| crystal | space group | case | method | result |
|---|---|---|---|---|
| SnPtS₄ | P2/m | - | mBJ | calculated band gap 1.18 eV |
| Sr₂ZrTiO₆ | I4/m | uniaxial strain ε = -1.5% along [110] | PET-MAD-S 1.6+D3(BJ) (machine-learned potential) | energy relative to the unstrained cell 2.462 meV/atom; uniaxial stress, positive in tension -4.150 GPa |